crystal & system & functional & remark & energy of the segregated solute minus that of the solute on a substitutional site in bulk Ru [eV] \\
\hline
Ar at the (10-11)[1-210] symmetric tilt grain boundary in hcp Ru & substituting for Ru 1.9 Å from the boundary plane, one solute atom per 0.66 nm² & DFT-r2SCAN & this method missed its lab check & -0.43 \\